crystal & space group & system & method & MFA Curie temperature from a fit to magnetic orderings calculated with HSE06 [K] & paramagnetic Curie temperature θ$_p$ by energy-mapping analysis with HSE06 [K] & spin-wave bandwidth (HSE06, total-energy mapping) [meV] & magnon stiffness by total-energy mapping with HSE06 [meV Å²] \\
\hline
inverse spinel diiron nickel tetraoxide & Imma & transition: Curie & HSE06 fit to orders & 882 & -859 & 118 & 1204 \\